a 2-atom Zn cluster on TiN(111), with a full layer of NH in the places of the next N, lowest flat-lying form by r²SCAN+rVV10 (remark: an idealized termination) => shortest Zn-Zn distance in the cluster 2.88 angstrom, nearest-neighbour distance to surface H 2.58 angstrom, total Bader charge of the cluster 0.04 e, Hirshfeld-partitioned net spin moment on the supported cluster 0.0 μ_B, adhesion energy of the cluster to the support, without cluster relaxation energy (positive = attractive) 0.46 eV
SiHCl3* → SiHCl2* + Cl* on Br-precovered, Si-terminated TaSi2(10-12) (7.9 Br/nm²), supercell area of 1.53 nm² by harmonic transition-state theory on r²SCAN+rVV10//rev-vdW-DF2 (remark: the same calculation in rev-vdW-DF2 missed its lab check on clean surfaces' barriers; the surface itself rearranges; the layer rearranges into a lower form than its reference; the layer rearranges into a higher form than its reference, and a lower one may exist; the layer has a lower arrangement that the search missed; may include a further rebuilding of the surface; only an estimate, as no saddle converged) => base-10 logarithm of the per-site reverse rate constant in s⁻¹ at 300 °C and unit coverages -0.6
gas-phase silylation Mo((CH3)3CN)2Cl2 + SiH4 → Mo((CH3)3CN)2(SiH3)Cl + HCl by ωB97X-D3(BJ) => entropy change from separated reactants to the transition state on the singlet potential energy surface at 298 K and 1 bar -148.0 J/(mol K), zero-point energy correction to the activation enthalpy from separated reactants (singlet pathway) -1.3 kJ mol⁻¹
protolytic elimination of HBr from Ta(OH)Br4 + H2O to form Ta(OH)2Br3 in the gas phase by ωB97M-V//ωB97X-D3(BJ) (remark: this method missed its lab check on activation energies) => enthalpy barrier at 298 K with respect to the free reactants on the singlet potential energy surface -1.6 kJ mol⁻¹
amorphous mixed oxide of indium, gallium and zinc in the atomic proportions 2:3:1, In atom (bonded to 5 O; 3.50 Å from the defect) at interstitial H (charge -1; as H on metal; nearest metals Ga at 1.9 Å, In at 1.9 Å, Ga at 3.0 Å, Ga at 3.2 Å and Ga at 3.3 Å) by HSE06 on r²SCAN geometries (remark: such values missed their lab check, which had only other elements; a learned potential made the glass; usually not the lowest form at this charge) => ¹¹⁵In NMR quadrupolar coupling parameter C_Q -71 MHz
niobium metal [Im-3m], freestanding (110) thin film (t = 1.17 nm), thickness: 5 atomic layers, top-side adsorbate: ordered O at 6.4 atoms/nm², temperature: 300 K, transport direction: [001] by PBEsol on rescaled r²SCAN geometries (remark: not checked against measurements) => Sharvin conductance per unit width 20.0 G₀/nm, Sharvin conductance per unit cross section G_Sh/A 1.33 ×10¹⁵ S/m², ballistic conductance per area normalized to the bulk value 0.675, relative conductivity σ/σ_bulk (constant-τ approximation, same τ for both) 0.517, ballistic conductance relative to the clean film along the same crystal direction 0.797
amorphous In-Ga-Zn oxide (In:Ga:Zn = 1:2:1), O atom (bonded to 2 Ga and 1 Zn; 3.48 Å from the defect) at an O vacancy (charge +2; the missing O was bonded to 1 In, 1 Ga and 1 Zn; nearest metals Zn at 2.4 Å, Ga at 2.8 Å, In at 2.9 Å, Ga at 3.1 Å and Ga at 3.2 Å) by LAK on r²SCAN geometries (remark: such values missed their lab check; a learned potential made the glass) => ¹⁷O NMR quadrupolar coupling parameter C_Q 4.15 MHz
clean (001) surface of monoclinic ZrO2, ordered monolayer of the amine C12H27N (R-NH2 → RNH2*, R = dodecyl), 2.48 × 10¹⁴ molecules/cm², 2 per cell by r²SCAN+rVV10 on rev-vdW-DF2 geometries (remark: this kind of calculation missed its lab check; such changes were mostly too negative; the surface may rebuild to a lower form; includes a rearrangement of the surface) => work function change upon coating (vacuum level shift, no band bending) -1.46 eV